Computed values

Zn8Ag2AuCu3 in Pm by PET-OMat-S (machine-learned potential) (remark: doubtful) => mixing enthalpy with respect to R-3m Au2AgZn4 and R-3m Cu2AgZn4 9.434 meV/atom
Zn4AgAuCu in P2/m by WC (remark: doubtful: it includes the strain energy of another functional's geometry) => mixing enthalpy with respect to R-3m Au2AgZn4 and R-3m Cu2AgZn4 33.53 meV/atom